First-principles data

1. cobalt metal [Fm$\bar{3}$m], kink in a step parallel to the [011] direction on the (100) facet, non-reconstructed (11 $\bar{2}$ 1) vicinal model, 7.3 Å between kinks, 9.0 Å terraces: RPBE on rescaled PBEsol geometries (remark: the same calculation in r2SCAN+rVV10 missed its lab check) kink formation energy E$_k$ 173 meV, estimated mean separation of thermally excited kinks (25 °C, independent-kink approximation) 100 nm, estimated mean separation of thermally excited kinks (200 °C, independent-kink approximation) 8.9 nm, estimated mean separation of thermally excited kinks (400 °C, independent-kink approximation) 2.7 nm
2. WCl5 adsorbed on Si(110), with one H on each top Si atom, coverage 0.80 per nm², intact: r2SCAN+rVV10 in VASP (remark: not checked against measurements) E$_{slab}$+ads − E$_{slab}$ − E$_{ads}$,free -0.45 eV
3. wurtzite AlN [P63mc], Mg on Al's site next to Y on Al's site, charge +1, spin 1, about C1 symmetry, nucleus: Al with 4 N at 1.86 to 1.90 Å, 3.66 Å from the atom with the most spin: DD-PBE0 on HSE06 geometries (remark: the isotropic part lacks core polarization) isotropic component of the aluminum-27 hyperfine interaction -13.4 MHz, ²⁷Al dipolar hyperfine coupling b (A$_∥$ = a$_{iso}$ + 2b) 0.42 MHz
4. HfO$_2$($\bar{1}$11) (monoclinic, clean surface), ordered monolayer of the phosphonic acid C7H9O3P (R-PO(OH)2 → RPO3H* + H*, R = benzyl, H* on a surface anion): rev-vdW-DF2 (remark: not checked against measurements; a small difference, which magnifies errors; at one density or more, a proton has passed between the heads, so the equation gives their average form; at one density or more, protons moved, so the layer isn't quite the equation's product) grafting energy per additional molecule between grafting densities of 2.29 and 4.58 nm⁻² (negative = favourable) -1.8 eV
5. elemental ruthenium [P6$_3$/mmc], (0001) cleavage through a layer of substitutional Co on Ru sites, cobalt sheet concentration 5.26/nm², equivalent to 1 in every 3 primitive planar cells, neutral supercell, split at an interlayer distance of 2.13 Å: DFT (r2SCAN) (remark: not checked against measurements) relaxed cleavage energy (sum over both faces) 5.37 J/m^2
6. amorphous tin zinc oxide (Sn:Zn = 1:2 in atomic ratio) with interstitial hydrogen, independent structural model 3 with 154 atoms: HSE06 (relaxed in HSE06) + transition-state theory with r2SCAN prefactors (remark: a learned potential made the glass; the activation energy is too high, to judge by measurements on In-Ga-Zn oxides) common logarithm of the defect's effective diffusion coefficient in cm² s⁻¹, 100 °C, E$_F$ = E$_C$, trapping at charge -1 included -17.3, common logarithm of the defect's effective diffusion coefficient in cm² s⁻¹, 200 °C, E$_F$ = E$_C$, trapping at charge -1 included -13.9, common logarithm of the defect's effective diffusion coefficient in cm² s⁻¹, 300 °C, E$_F$ = E$_C$, trapping at charge -1 included -11.8, common logarithm of the defect's effective diffusion coefficient in cm² s⁻¹, 400 °C, E$_F$ = E$_C$, trapping at charge -1 included -10.2
7. amorphous GeSe, reaction Ge-Se + H2 → Ge-H + H-Se of one molecule with one Ge-Se bond, at one 2.38 Å bond picked as typical, with the attacked Ge bonded to 2 Se and 2 Ge, and the leaving Se to 2 Ge at an angle of 105° to the bond, with the molecule beside it, before it reacts: r2SCAN+rVV10 (remark: a learned potential made the glass) partial charge of the attacked germanium from Bader analysis 0.47 e, atoms-in-molecules (AIM) net charge of the leaving selenium -0.56 e, Bader charge on the attacking H atom of the molecule -0.03 e, Bader charge q(H) of the transferred atom -0.04 e
8. bare Cr2O3(01-12), reaction Cr(CH3COO)* + CH3COOH(g) → Cr(CH3COO)2* + H* (on O) at a top Cr atom (originally bonded to 5 O), 1.32 nm² cell: rev-vdW-DF2//r2SCAN+rVV10 (remark: not checked against measurements; a state may be metastable) ligand-uptake reaction energy -1.87 eV
9. the product complex of the gas-phase ligand exchange MoF5 + SiH2Cl2 → MoHF4 + SiHCl2F, doublet: ωB97X-D3(BJ) entropy difference ΔS vs. free reactants (298 K, 1 bar) -160.2 J/(mol K), Hirshfeld group charge Q of the atoms originating from the first reactant -0.19 e, integrated spin density on the atoms of reactant 1 1.00
10. amorphous Ga2O3, Ga atom (bonded to 5 O; 4.00 Å from the defect) at an O vacancy holding one H (charge -1; as H on metal; the missing O was bonded to 3 Ga; nearest metals Ga at 1.6 Å, Ga at 1.9 Å, Ga at 2.1 Å, Ga at 3.2 Å and Ga at 3.4 Å): HSE06 on r2SCAN geometries (remark: such values missed their lab check; a learned potential made the glass; metals trap two of the electrons) C_Q(⁷¹Ga) -11.3 MHz
11. carborundum [P6$_3$mc], Ta replacing Si at the C-core Frank partial of vacancy type, 4H polytype, b = 1/4[0001], u = ⟨11-20⟩, stacking-fault plane (0001), lowest-energy core model found, linear defect density 1 per 12.3 Å: DFT (r2SCAN) (remark: this method missed its lab check in Si) defect–dislocation interaction energy, attraction counted as positive, Fermi energy 0.57 eV above the valence band edge 1.98 eV, defect–dislocation interaction energy, attraction counted as positive, Fermi energy 1.74 eV above the valence band edge 2.30 eV
12. boron monoarsenide [F$\bar{4}$3m], Cu interstitial at the (111) coherent twin boundary, rotation-type twin boundary, +1 charge state, with respect to its preferred bulk site on the energetically favored side of the polar interface: r2SCAN (VASP) (remark: not checked against measurements; uncertain by about 0.005 eV from the potential step across the fault) E$_{site}$ (8.0 Å from the fault midplane toward the cation face, neighbors: 4 B) 0.030 eV, defect site energy at a distance of 8.0 Å from the central plane of the fault in the anion-face direction (coordination: 4 As, 6 B) 1.139 eV
13. IM3 in the aqueous-phase attack of H$_3$PO$_4$ on the Si-O bond of SiF$_3$-OSi(OH)$_3$ (SiO$_2$ cluster model), 4 further explicit waters, etchant at 1 mol/L, associative path; at this point: adduct: ωB97M-V/SMD//B3LYP-D4 Wiberg bond index of the Si–O bond to the leaving group 0.39, q$_{IAO}$(central Si) 1.96 e, charge of the departing O atom in the intrinsic atomic orbital basis -0.85 e
14. atomic Cl on the Ni-terminated δ-Ni2Si(100) surface, axis convention b < a < c, θ(Cl) = 1.9 nm⁻², most favourable site: RPBE on rescaled rev-vdW-DF2 geometries (remark: the same calculation in rev-vdW-DF2 missed its lab check on pure metals; the clean slab may be magnetic) Cl adsorption energy relative to gas-phase HCl − ½ H$_2$, negative when exothermic -0.82 eV
15. α-cristobalite SiO2(101) with 4.9 single silanols per nm², band of the O-H stretch of hydrogen-bonded OH bonded to Si (the lower in wavenumber of 2 such; one mode per cell) at the reacting site after the step O-Hf(C5H5)(NMe2)2* → O-HfH(C5H5)(NMe2)* + MeN=CH2 (earlier: HfCp(NMe2)3 binds at O-H and loses NMe2 as HNMe2), 1.6 nm² cell: rev-vdW-DF2 (remark: the product may have lower forms) mean bond distance of the stretching bonds 0.986 Å
16. a shorted capacitor of wurtzite Al0.67Sc0.33N (0001) between Pt(111) electrodes, 8 cation planes thick, ordered alloy with zigzag chains of the rarer cation, fcc Pt strained to fit the film, abrupt single-domain model, with W in place of the metal of the electrode's first plane at its top interface, polarized toward the top interface: r2SCAN+rVV10 (remark: not checked against measurements; an electrode reconstructed) zero-field surface-normal polarization of the local structure at mid-thickness (layered hexagonal P6₃/mmc phase taken as P = 0) 104.8 μC cm⁻², dielectric displacement at the film centre 104.0 μC cm⁻², out-of-plane strain at the film center relative to bulk with the same in-plane lattice parameters -0.2 %
17. clean (111)-oriented Cu$_2$O surface, Cl atom (bonded to Cu of the surface) of reacted SiHCl3 (split into Cl2HSi (on Cu and O) and Cl (on Cu)), surface coverage 0.81 nm⁻²: r2SCAN on r2SCAN+rVV10 geometries (remark: another termination may be more stable; the surface is metastable, as it has a lower form; includes a rearrangement of the slab; other products may be lower) net Bader charge of the chlorine atom in the ground state -0.58 e, final-state Bader charge of Cl, including the core-hole charge 0.04 e, Bader electrons gained by the adsorbate upon core-hole creation (overestimates the charge transfer) 0.33
18. As$_2$Se$_3$ with an amorphous structure, reaction As-Se + HF → As-F + H-Se of one molecule with one As-Se bond, one typical bond, r = 2.4 Å, θ(As–Se–As) = 100°, nearest neighbors of attacked As: 3 Se, of leaving Se: 2 As: PBE0-D3(BJ) on r2SCAN+rVV10 geometries (remark: the same calculation in r2SCAN+rVV10 missed its lab check on reaction energies; a learned potential made the glass) E(product) − E(empty glass) − E(free molecule) 0.52 eV
19. Si$_{22}$C$_{22}$O$_{33}$H$_{66}$ model of organosilicate glass (SiCOH) with a methyl-to-silicon ratio of 1, one NO molecule, at the migration bottleneck of one glass model, centred 1.91 Å from the nearest atom before gas insertion, tightest contact 2.50 Å from guest O to host H: PBE0-D3(BJ) on r2SCAN+rVV10 geometries (remark: not checked against measurements; the glass is a bond-switching model; the search can miss sites where the gas takes an electron or reacts; the top is approximate, as no saddle converged) permeation activation energy E$_P$ (maximum along the most favorable pathway through the glass, measured from the free gas) 0.04 eV, migration barrier from the lowest-energy site to the highest saddle point on the most favorable path through the glass 0.25 eV
20. amorphous indium gallium zinc oxide with an atomic ratio of In:Ga:Zn = 3:2:1, O atom (bonded to 2 In and 2 Zn; to 3 In and 2 Zn without the defect; 2.58 Å from the defect) at an O vacancy holding two H (charge +2; as one H on metal and a hydroxyl; the missing O was bonded to 1 In, 1 Ga and 1 Zn; nearest metals Zn at 1.9 Å, Ga at 1.9 Å, In at 2.3 Å, Ga at 3.3 Å and In at 3.7 Å): DFT (r2SCAN) (remark: such values missed their lab check; a learned potential made the glass) ¹⁷O NMR quadrupolar coupling parameter C_Q -1.35 MHz, quadrupole asymmetry parameter η 0.68
21. rutile titanium(IV) oxide, Co$_{Ti}$ center, N↑ − N↓ equivalent to 2 μB at q = +1 and 1 μB at q = 0: DD-r2SCAN (remark: one charge is never the lowest (negative U); the same atoms are lower as another defect; depends on the cell's size; such values missed their lab check) vertical emission energy for radiative capture of an electron by the defect in charge state +1 1.83 eV
22. amorphous InGaZnO4 of low density (4.75 g/cm³), In atom (bonded to 5 O; 3.76 Å from the defect) at two interstitial H from a split H2 (charge 0; as one H on metal and a hydroxyl; the metals nearest to either H are Zn at 1.9 Å, In at 1.9 Å, Ga at 2.4 Å, In at 2.5 Å and Zn at 3.2 Å): HSE06 on r2SCAN geometries (remark: such values missed their lab check, which had only other elements; a learned potential made the glass) ¹¹⁵In NMR quadrupolar coupling parameter C_Q -186 MHz
23. Pd diffusion along the Σ5(210)[001] STGB in fcc Ir: DFT-PBEsol (remark: the same calculation in r2SCAN missed its lab check) energy of substitutional Pd above the most favourable Pd configuration there 0.00 eV, energy difference between the substitutional Pd–vacancy pair on Ir sites and the most stable state of Pd there 1.53 eV, relative energy of the Pd interstitial or interstitialcy, referenced to the most stable Pd state there 1.86 eV
24. the reaction Ru(EtCp)2(g) + 1/2 [Al(N(CH3)2)3]2(g) → RuAl(s) + 2 cyclo[C(CHCH3)CHCHCHCH](g) + 3 CH3NCH2(g) + 5/2 H2(g): RPBE//rev-vdW-DF2 (remark: this method missed its lab check, putting depositions too far uphill) ΔE$_{rxn}$ (electronic) 4.73 eV, reaction free energy at 200 °C with each gas at 1 bar -0.75 eV, reaction free energy at 300 °C with each gas at 1 bar -1.71 eV, reaction free energy at 400 °C with each gas at 1 bar -2.68 eV